Simulation summary

HSE06 gives RbInS2 [#140] a calculated band gap of 3.2 eV.
HSE06 gives RbHoO2 [R-3m] (remark: 4f levels left out) a calculated band gap of 5.1 eV.
HSE06 gives K2PtH4 [#136] a calculated band gap of 4.4 eV.
HSE06 gives gamma-lithium aluminate a calculated band gap of 6.5 eV.
HSE06 predicts that RbBiHf2O6 [#26] has a calculated band gap of 5.2 eV.
GW (G0W0@r2SCAN) gives LiVN2 [Pna21] (start: r²SCAN) a calculated band gap of 2.2 eV.
HSE06 gives YHfO2N [#19] a calculated band gap of 4.5 eV.
HSE06 predicts that SrGe(BO3)2 [R-3] has a calculated band gap of 6.5 eV.
HSEsol gives Cs2CuBi [#63] a calculated band gap of 1.4 eV.
HSE06 predicts that RbNb2MoRe3Te6 [#6] has a calculated band gap of 0.8 eV.
HSEsol gives PdIBr [#31] a calculated band gap of 1.9 eV.
HSE06 gives TlNbWO6 [#46] a calculated band gap of 4.4 eV.